Simulation summary

r2SCAN meta-GGA run on Hf₂MoRu in P4/mmm, (110) surface plane, 6.8 Å slab finished: surface energy = 2.52 J/m^2
DFT (PBEsol) run on MgFeF₄ in C2/c, (001) surface plane, 7.1 Å slab finished: surface energy = 0.49 J/m^2
DFT (PBEsol) run on Ni2AgIn in P-3m1, (10-10) surface, 10.2 Å film finished: surface energy = 1.43 J/m^2
r2SCAN+SOC run on Ca₂Pt₂Sn in Immm, (100) surface plane, 6.7 Å slab (remark: doubtful: it includes the strain energy of another functional's geometry) finished: surface energy = 1.02 J/m^2
optB88-vdW run on ZnAl in P4/nmm, (100) surface plane, 12.7 Å slab (remark: doubtful: it includes the strain energy of another functional's geometry) finished: surface energy = 0.84 J/m^2
r2SCAN meta-GGA run on Y₅RhAu₄ in P4/mmm, (101) surface plane, 10.3 Å slab finished: surface energy = 1.32 J/m^2
PET-MAD-S 1.6 (machine-learned potential) run on NbVMo₂ in Fm3̄m, (110) surface plane, 6.6 Å slab finished: surface energy = 2.65 J/m^2
PET-OMat-S (machine-learned potential) run on Ca₄Mg in I4/m, (101) surface plane, 11.1 Å slab finished: surface energy = 0.52 J/m^2
PET-MAD-S 1.6 (machine-learned potential) run on BaIn in Cmcm, (001) surface, 11.0 Å film finished: surface energy = 0.48 J/m^2
r2SCAN meta-GGA run on Ta8Pt in I4/mmm, (100) surface, 19.2 Å film finished: surface energy = 3.35 J/m^2
DFT (PBEsol) run on ZrRhAs in F4̄3m, (110) surface plane, 6.4 Å slab finished: surface energy = 1.90 J/m^2
r2SCAN meta-GGA run on CuPt-ordered Ga2PAs in R3m, (11-20) surface, 3.9 Å film finished: surface energy = 0.62 J/m^2
DFT (PBEsol) run on Lu₂Zr₂O₇ in C2/m, (010) surface plane, 9.2 Å slab finished: surface energy = 1.26 J/m^2
DFT (PBEsol) run on Li₅CuO₄ in C2/m, (100) surface plane, 6.7 Å slab finished: surface energy = 1.50 J/m^2
HSE06 hybrid DFT run on SnZn2Sb2 in I4cm, (100) surface, 12.5 Å film (remark: doubtful: it includes the strain energy of another functional's geometry) finished: surface energy = 0.32 J/m^2
BEEF-vdW run on BaNiSi in Cmce, (001) surface plane, 7.5 Å slab (remark: doubtful: it includes the strain energy of another functional's geometry) finished: surface energy = 1.08 J/m^2